Computed values

When CaZrV2O8 (I-4m2) is calculated with DFT-HSE06, the κ_L along a at 300 K (HSE06, BTE) is 4.65 W/(m K), the BTE-calculated LTC along the b axis at 300 K using HSE06 is 4.65 W/(m K), the c-axis κ_l at T = 300 K obtained by solving the BTE at the HSE06 level is 6.45 W/(m K), the MFP below which phonons contribute 50% of κ_lat at 300 K (HSE06, BTE) is 13.6 nm, the isotopically pure mean κ_L at 300 K (HSE06, BTE) is 5.27 W/(m K) and the HSE06-BTE ratio of four-phonon to total scattering for heat-conducting modes at T = 300 K is 8.4 %. When Sc3AsTe3 (P21/m) is calculated with DFT-HSE06 (remark: without scattering by electrons), the κ_L along a at 300 K (HSE06, BTE) is 2.75 W/(m K), the BTE-calculated LTC along the b axis at 300 K using HSE06 is 5.37 W/(m K), the c-axis κ_l at T = 300 K obtained by solving the BTE at the HSE06 level is 2.86 W/(m K), the isotopically pure mean κ_L at 300 K (HSE06, BTE) is 3.73 W/(m K) and the κ_ph at 300 K along the most thermally conductive direction, from the BTE at the HSE06 level is 5.37 W/(m K). We ran DFT-HSE06 on FeGa2O4 (Imma) (remark: without scattering by spins) and found that its κ_L along a at 300 K (HSE06, BTE) is 20.64 W/(m K), its BTE-calculated LTC along the b axis at 300 K using HSE06 is 22.07 W/(m K), its c-axis κ_l at T = 300 K obtained by solving the BTE at the HSE06 level is 20.73 W/(m K), its isotopically pure mean κ_L at 300 K (HSE06, BTE) is 21.30 W/(m K) and its κ_ph at 300 K along the most thermally conductive direction, from the BTE at the HSE06 level is 22.07 W/(m K). When MgTa2O6 (P42/mnm) is calculated with DFT-HSE06, the κ_L along a at 300 K (HSE06, BTE) is 6.86 W/(m K), the BTE-calculated LTC along the b axis at 300 K using HSE06 is 6.86 W/(m K), the c-axis κ_l at T = 300 K obtained by solving the BTE at the HSE06 level is 6.19 W/(m K), the MFP below which phonons contribute 50% of κ_lat at 300 K (HSE06, BTE) is 22.5 nm, the isotopically pure mean κ_L at 300 K (HSE06, BTE) is 6.66 W/(m K) and the HSE06-BTE ratio of four-phonon to total scattering for heat-conducting modes at T = 300 K is 12.3 %. When BiMg2InN4 (Pmn21) is calculated with DFT-HSE06, the κ_L along a at 300 K (HSE06, BTE) is 58.66 W/(m K), the BTE-calculated LTC along the b axis at 300 K using HSE06 is 34.66 W/(m K), the c-axis κ_l at T = 300 K obtained by solving the BTE at the HSE06 level is 41.41 W/(m K), the MFP below which phonons contribute 50% of κ_lat at 300 K (HSE06, BTE) is 306.0 nm, the isotopically pure mean κ_L at 300 K (HSE06, BTE) is 45.83 W/(m K) and the HSE06-BTE ratio of four-phonon to total scattering for heat-conducting modes at T = 300 K is 4.0 %. We ran DFT-HSE06 on GeW2O8 (P2/c) and found that its κ_L along a at 300 K (HSE06, BTE) is 8.71 W/(m K), its BTE-calculated LTC along the b axis at 300 K using HSE06 is 7.11 W/(m K), its c-axis κ_l at T = 300 K obtained by solving the BTE at the HSE06 level is 9.74 W/(m K), its MFP below which phonons contribute 50% of κ_lat at 300 K (HSE06, BTE) is 70.0 nm, its isotopically pure mean κ_L at 300 K (HSE06, BTE) is 8.24 W/(m K) and its HSE06-BTE ratio of four-phonon to total scattering for heat-conducting modes at T = 300 K is 3.1 %. We ran DFT-HSE06 on NaGdCu2F8 (I422) (remark: without scattering by spins) and found that its κ_L along a at 300 K (HSE06, BTE) is 1.63 W/(m K), its BTE-calculated LTC along the b axis at 300 K using HSE06 is 1.63 W/(m K), its c-axis κ_l at T = 300 K obtained by solving the BTE at the HSE06 level is 2.13 W/(m K), its isotopically pure mean κ_L at 300 K (HSE06, BTE) is 1.80 W/(m K) and its κ_ph at 300 K along the most thermally conductive direction, from the BTE at the HSE06 level is 2.13 W/(m K). We ran DFT-HSE06 on IrN2 (P21/c) and found that its κ_L along a at 300 K (HSE06, BTE) is 164.02 W/(m K), its BTE-calculated LTC along the b axis at 300 K using HSE06 is 199.49 W/(m K), its c-axis κ_l at T = 300 K obtained by solving the BTE at the HSE06 level is 178.63 W/(m K), its MFP below which phonons contribute 50% of κ_lat at 300 K (HSE06, BTE) is 393.4 nm, its isotopically pure mean κ_L at 300 K (HSE06, BTE) is 191.87 W/(m K) and its HSE06-BTE ratio of four-phonon to total scattering for heat-conducting modes at T = 300 K is 1.5 %. We ran DFT-HSE06 on NiSO4 (Cmcm) (remark: without scattering by spins) and found that its κ_L along a at 300 K (HSE06, BTE) is 9.42 W/(m K), its BTE-calculated LTC along the b axis at 300 K using HSE06 is 7.66 W/(m K), its c-axis κ_l at T = 300 K obtained by solving the BTE at the HSE06 level is 6.58 W/(m K), its isotopically pure mean κ_L at 300 K (HSE06, BTE) is 8.03 W/(m K) and its κ_ph at 300 K along the most thermally conductive direction, from the BTE at the HSE06 level is 9.42 W/(m K). When InGaN2 (Pmc21) is calculated with DFT-HSE06, the κ_L along a at 300 K (HSE06, BTE) is 92.77 W/(m K), the BTE-calculated LTC along the b axis at 300 K using HSE06 is 67.85 W/(m K), the c-axis κ_l at T = 300 K obtained by solving the BTE at the HSE06 level is 75.30 W/(m K), the MFP below which phonons contribute 50% of κ_lat at 300 K (HSE06, BTE) is 313.0 nm, the isotopically pure mean κ_L at 300 K (HSE06, BTE) is 83.12 W/(m K) and the HSE06-BTE ratio of four-phonon to total scattering for heat-conducting modes at T = 300 K is 4.5 %. When Cu2CoSiO5 (C2/m) is calculated with DFT-HSE06 (remark: without scattering by spins), the κ_L along a at 300 K (HSE06, BTE) is 2.86 W/(m K), the BTE-calculated LTC along the b axis at 300 K using HSE06 is 2.77 W/(m K), the c-axis κ_l at T = 300 K obtained by solving the BTE at the HSE06 level is 4.13 W/(m K), the isotopically pure mean κ_L at 300 K (HSE06, BTE) is 2.92 W/(m K) and the κ_ph at 300 K along the most thermally conductive direction, from the BTE at the HSE06 level is 4.29 W/(m K). When LiTaTeO6 (R3) is calculated with DFT-HSE06, the κ_L along a at 300 K (HSE06, BTE) is 10.76 W/(m K), the BTE-calculated LTC along the b axis at 300 K using HSE06 is 10.76 W/(m K), the c-axis κ_l at T = 300 K obtained by solving the BTE at the HSE06 level is 15.16 W/(m K), the MFP below which phonons contribute 50% of κ_lat at 300 K (HSE06, BTE) is 35.9 nm, the isotopically pure mean κ_L at 300 K (HSE06, BTE) is 12.29 W/(m K) and the HSE06-BTE ratio of four-phonon to total scattering for heat-conducting modes at T = 300 K is 7.1 %. When Zn3Ta2O8 (C2/c) is calculated with DFT-HSE06, the κ_L along a at 300 K (HSE06, BTE) is 7.31 W/(m K), the BTE-calculated LTC along the b axis at 300 K using HSE06 is 6.39 W/(m K), the c-axis κ_l at T = 300 K obtained by solving the BTE at the HSE06 level is 6.45 W/(m K), the MFP below which phonons contribute 50% of κ_lat at 300 K (HSE06, BTE) is 112.3 nm, the isotopically pure mean κ_L at 300 K (HSE06, BTE) is 6.55 W/(m K) and the HSE06-BTE ratio of four-phonon to total scattering for heat-conducting modes at T = 300 K is 6.2 %. We ran DFT-HSE06 on La4O4Se2S (Amm2) and found that its κ_L along a at 300 K (HSE06, BTE) is 3.91 W/(m K), its BTE-calculated LTC along the b axis at 300 K using HSE06 is 5.26 W/(m K), its c-axis κ_l at T = 300 K obtained by solving the BTE at the HSE06 level is 2.05 W/(m K), its MFP below which phonons contribute 50% of κ_lat at 300 K (HSE06, BTE) is 12.4 nm, its isotopically pure mean κ_L at 300 K (HSE06, BTE) is 3.76 W/(m K) and its HSE06-BTE ratio of four-phonon to total scattering for heat-conducting modes at T = 300 K is 6.4 %. We ran DFT-HSE06 on Mg6Se5S (C2/m) and found that its κ_L along a at 300 K (HSE06, BTE) is 4.89 W/(m K), its BTE-calculated LTC along the b axis at 300 K using HSE06 is 3.54 W/(m K), its c-axis κ_l at T = 300 K obtained by solving the BTE at the HSE06 level is 4.68 W/(m K), its MFP below which phonons contribute 50% of κ_lat at 300 K (HSE06, BTE) is 34.4 nm, its isotopically pure mean κ_L at 300 K (HSE06, BTE) is 4.35 W/(m K) and its four-phonon contribution to the total scattering rate of heat-carrying phonons at 300 K (HSE06) is 11 %. When olivine Mg2GeO4 is calculated with DFT-HSE06, the κ_L along a at 300 K (HSE06, BTE) is 4.50 W/(m K), the BTE-calculated LTC along the b axis at 300 K using HSE06 is 7.97 W/(m K), the c-axis κ_l at T = 300 K obtained by solving the BTE at the HSE06 level is 8.73 W/(m K), the MFP below which phonons contribute 50% of κ_lat at 300 K (HSE06, BTE) is 27.6 nm, the isotopically pure mean κ_L at 300 K (HSE06, BTE) is 7.24 W/(m K) and the HSE06-BTE ratio of four-phonon to total scattering for heat-conducting modes at T = 300 K is 6.9 %. We ran DFT-HSE06 on chalcopyrite BeSnAs2 and found that its κ_L along a at 300 K (HSE06, BTE) is 28.23 W/(m K), its BTE-calculated LTC along the b axis at 300 K using HSE06 is 28.23 W/(m K), its c-axis κ_l at T = 300 K obtained by solving the BTE at the HSE06 level is 24.99 W/(m K), its MFP below which phonons contribute 50% of κ_lat at 300 K (HSE06, BTE) is 253.1 nm, its isotopically pure mean κ_L at 300 K (HSE06, BTE) is 29.11 W/(m K) and its HSE06-BTE ratio of four-phonon to total scattering for heat-conducting modes at T = 300 K is 7.0 %. When Ca6SnO8 (Fm-3m) is calculated with DFT-HSE06, the κ_L along a at 300 K (HSE06, BTE) is 8.09 W/(m K), the BTE-calculated LTC along the b axis at 300 K using HSE06 is 8.09 W/(m K), the c-axis κ_l at T = 300 K obtained by solving the BTE at the HSE06 level is 8.09 W/(m K), the MFP below which phonons contribute 50% of κ_lat at 300 K (HSE06, BTE) is 47.2 nm, the isotopically pure mean κ_L at 300 K (HSE06, BTE) is 8.22 W/(m K) and the HSE06-BTE ratio of four-phonon to total scattering for heat-conducting modes at T = 300 K is 4.1 %. When BaZnGeSe4 (Ama2) is calculated with DFT-HSE06, the κ_L along a at 300 K (HSE06, BTE) is 1.04 W/(m K), the BTE-calculated LTC along the b axis at 300 K using HSE06 is 1.09 W/(m K), the c-axis κ_l at T = 300 K obtained by solving the BTE at the HSE06 level is 2.51 W/(m K), the MFP below which phonons contribute 50% of κ_lat at 300 K (HSE06, BTE) is 20.2 nm, the isotopically pure mean κ_L at 300 K (HSE06, BTE) is 1.57 W/(m K) and the HSE06-BTE ratio of four-phonon to total scattering for heat-conducting modes at T = 300 K is 7.8 %. We ran DFT-HSE06 on spinel MgSc2Te4 and found that its κ_L along a at 300 K (HSE06, BTE) is 4.07 W/(m K), its BTE-calculated LTC along the b axis at 300 K using HSE06 is 4.07 W/(m K), its c-axis κ_l at T = 300 K obtained by solving the BTE at the HSE06 level is 4.07 W/(m K), its MFP below which phonons contribute 50% of κ_lat at 300 K (HSE06, BTE) is 84.7 nm, its isotopically pure mean κ_L at 300 K (HSE06, BTE) is 4.13 W/(m K) and its HSE06-BTE ratio of four-phonon to total scattering for heat-conducting modes at T = 300 K is 11.6 %. When Sr2GaNbO6 (I4/m) is calculated with DFT-HSE06, the κ_L along a at 300 K (HSE06, BTE) is 3.69 W/(m K), the BTE-calculated LTC along the b axis at 300 K using HSE06 is 3.69 W/(m K), the c-axis κ_l at T = 300 K obtained by solving the BTE at the HSE06 level is 4.51 W/(m K), the MFP below which phonons contribute 50% of κ_lat at 300 K (HSE06, BTE) is 2.9 nm, the isotopically pure mean κ_L at 300 K (HSE06, BTE) is 3.97 W/(m K) and the HSE06-BTE ratio of four-phonon to total scattering for heat-conducting modes at T = 300 K is 15.0 %. In experiments on In0.5Ga0.5As (alloy, F-43m), the thermal conductivity is 0.05 W/(cm K) (polycrystal, lattice part, minimum of the alloy series). When CuAu-I ordered InGaAs2 is calculated with DFT-HSE06, the κ_L along a at 300 K (HSE06, BTE) is 23.39 W/(m K), the BTE-calculated LTC along the b axis at 300 K using HSE06 is 23.39 W/(m K), the c-axis κ_l at T = 300 K obtained by solving the BTE at the HSE06 level is 19.96 W/(m K), the MFP below which phonons contribute 50% of κ_lat at 300 K (HSE06, BTE) is 239.7 nm, the isotopically pure mean κ_L at 300 K (HSE06, BTE) is 22.36 W/(m K) and the HSE06-BTE ratio of four-phonon to total scattering for heat-conducting modes at T = 300 K is 11.0 %. We ran DFT-HSE06 on β-Mg3As2 (P-3m1) and found that its κ_L along a at 300 K (HSE06, BTE) is 1.83 W/(m K), its BTE-calculated LTC along the b axis at 300 K using HSE06 is 1.83 W/(m K), its c-axis κ_l at T = 300 K obtained by solving the BTE at the HSE06 level is 2.11 W/(m K), its MFP below which phonons contribute 50% of κ_lat at 300 K (HSE06, BTE) is 8.3 nm, its isotopically pure mean κ_L at 300 K (HSE06, BTE) is 1.94 W/(m K) and its HSE06-BTE ratio of four-phonon to total scattering for heat-conducting modes at T = 300 K is 14.7 %. When CuIn2PSe2 (I-4m2) is calculated with DFT-HSE06, the κ_L along a at 300 K (HSE06, BTE) is 8.82 W/(m K), the BTE-calculated LTC along the b axis at 300 K using HSE06 is 8.82 W/(m K), the c-axis κ_l at T = 300 K obtained by solving the BTE at the HSE06 level is 6.13 W/(m K), the MFP below which phonons contribute 50% of κ_lat at 300 K (HSE06, BTE) is 281.7 nm, the isotopically pure mean κ_L at 300 K (HSE06, BTE) is 7.96 W/(m K) and the HSE06-BTE ratio of four-phonon to total scattering for heat-conducting modes at T = 300 K is 18.2 %.